Simulation summary

Task: estimate the HISS result for a Si dangling bond (backed by three O) with added H near the interface of SiO2 on Si(001) (model 2) (2.6 Å into the amorphous SiO2 from interface 1) (remark: one site in one model; shallow levels aren't counted; a lower structure may be missing).
Answer: stable charge across the gap of Si 0.00 e